compound, method, height h of B above the top atoms of the bare surface [Å], B offset from the lattice site [Å], shortest d(B–Mo) [Å], Bader charge of the boron atom [e], max. host atom displacement [Å]
B-doped stepped Mo(321) (one substitutional dopant in the top plane), rev-vdW-DF2, -0.51, 0.71, 2.26, -0.80, 0.07